At the RPBE level, W at the Σ3(111)[1-10] coherent twin boundary in fcc Cu (solute concentration per unit boundary area: 1.51 nm⁻²) (remark: the same calculation in r2SCAN missed its lab check; the solute's site lies off the boundary plane) shows an energy change on moving the solute from its most stable bulk Cu site to the most stable segregation site (negative if bound) of -0.04 eV.